- rhombohedral LaAlO3 [R-3c], Cu on Al's site, charge -2: DFT-r2SCAN Bader charge of O (mean over 6 atoms 2.1 Å from the defect's centre) -1.47 e, Bader charge of La (mean over 8 atoms 3.2 Å from the defect's centre) 2.13 e, Bader charge of Al (mean over 3 atoms 3.9 Å from the defect's centre) 2.52 e
- Al3 cluster adsorbed on monolayer MoSe2, no chemical reaction with the support: rev-vdW-DF2 (remark: the same calculation in r2SCAN+rVV10 missed its lab check) energy of the heaped or upright form less the flat-lying form 0.26 eV
- bare MgO(100), band of the antisymmetric deformation of CH3 bonded to Mg and Si (mixed with the antisymmetric deformation of CH3 bonded to N; antisymmetric deformation of CH3 bonded to Si; 3 modes per cell) at the reacting site after the step SiMe3(NMe2) → SiMe3* + NMe2*, 1.4 nm² cell: HSE06-D3(BJ) (remark: not checked against measurements; the product may have lower forms) infrared intensity (per cell, field normal to the surface) 2.9 km/mol
- CH3 adsorbed on Al-terminated RuAl(100) precovered with 22.3 Ru per nm², 1.07 nm² cell: optB88-vdW//rev-vdW-DF2 (remark: the same calculation in rev-vdW-DF2 missed its lab check on clean surfaces; the surface itself rearranges; the layer rearranges into a lower form than its reference; the layer is metastable) adsorption energy (negative if bound) -2.76 eV, change in adsorption energy from the clean surface (positive if weaker) -0.38 eV
- cubic InAl3P4 [P-43m, no. 215], Mo_In defect, ordered alloy, chemical potentials referenced to the elemental phases: r2SCAN with HSE06 band edges (remark: not checked against measurements) formation energy with Fermi level in mid gap 2.05 eV, most stable charge with Fermi level in mid gap 1 e
- gas-phase oxidative addition CuCp + SiH4 → CuH(SiH3)Cp: PBE0-D3(BJ)//ωB97X-D3(BJ) (remark: the same calculation in ωB97M-V missed its lab check on transition metals' reaction enthalpies; a species has a lower, rearranged form; a species is a high-lying triplet, not what would really form) reaction enthalpy at 298 K 144.5 kJ/mol
- rearranged amorphous SiO2 with OH, then modified by adding 0.7 HCl per nm², recoil ejection of HCl from the surface, HCl given 0.5007 eV along the outward surface normal as one unit, without covalent bonds to the substrate, Cl 0.22 Å beneath the top atom, 1.45 nm² cell, T = 0 K, one MD run: r2SCAN molecular dynamics (remark: a learned potential made the glass) rise of the HCl (at 31.3 fs) 0.51 Å, rise of the HCl (at 64.3 fs) 1.01 Å, rise of the HCl (at 100.3 fs) 1.51 Å, rise of the HCl (at 142.3 fs) 2.02 Å, rise of the HCl (at 191.8 fs) 2.51 Å
- amorphous In-Ga-Zn-O (In:Ga:Zn = 2:3:1), O atom (bonded to 3 In; to 3 In and 1 Zn without the defect; 3.38 Å from the defect) at an O vacancy with one H 2.9 Å away (charge -1; as H on metal; the missing O was bonded to 2 In and 2 Ga; the metals nearest to the vacant site are Zn at 0.9 Å, In at 2.2 Å, In at 2.4 Å, Ga at 2.6 Å and Zn at 3.4 Å): DFT-r2SCAN (remark: not checked against measurements; a learned potential made the glass; metals trap two of the electrons, and in HSE06 such forms are almost never as stable as charge +1; without the cell's charged background, about 0.2 eV higher per unit of positive charge; with the core hole its sign may differ) initial-state O 1s binding-energy shift (relative to its element's mean in the defect-free film) -0.19 eV, initial-state O 1s binding-energy shift (relative to the same atom without the defect) -0.68 eV
- perfect crystal of fcc Cu, uniaxial tensile strain perpendicular to (221) at 0 K, no Poisson contraction or shear, minimal cell precluding slip, positive in tension: DFT-PBEsol normal stress (at 30% strain) 23.7 GPa, normal stress (at 33% strain) 23.1 GPa
- the reaction H2* → 2 H* on Mo(321) precovered with 1.8 PhEt per nm², 1.67 nm² cell, PhEt: ethylbenzene: RPBE//rev-vdW-DF2 (remark: not checked against measurements; it may split as it lands) reaction energy (each species adsorbed separately) -0.73 eV
- amorphous In-Ga-Zn-O (In:Ga:Zn = 5:1:6), Zn atom (bonded to 5 O; to 4 O without the defect; 3.99 Å from the defect) at an O vacancy holding one H (charge +1; as H on metal; the missing O was bonded to 2 In and 1 Ga; nearest metals Ga at 1.8 Å, In at 2.5 Å, In at 2.5 Å, Zn at 3.2 Å and In at 3.6 Å): HSE06 on r2SCAN geometries (remark: such values missed their lab check; a learned potential made the glass) quadrupole coupling C_Q of ⁶⁷Zn -11.6 MHz
- clean Rh(111), ordered monolayer of the thiol C10H5F17S (R-SH → RS* + ½ H2, R = 1H,1H,2H,2H-perfluorodecyl), 2.3 molecules/nm², 1 per cell: rev-vdW-DF2 (remark: this kind of calculation missed its lab check; such tilts were far too large) tilt of the tails from the surface normal 57 degrees